Computed values

| Formula | Case | Method | Remark | Molecular adsorption energy, E(surface + molecule) − E(surface) − E(molecule) [eV] |
|---|---|---|---|---|
| methylated amorphous SiO2 (a model of SiOCH), with 2.8 Si-CH3 and 1.4 OH per nm² | (tert-butylimido)tris(dimethylamido)tantalum adsorbed, 1.45 nm² cell | HSE06-D3(BJ)//r²SCAN+rVV10 | not checked against measurements; one patch of a glass that a learned potential made; the slab may have a lower form | -1.15 |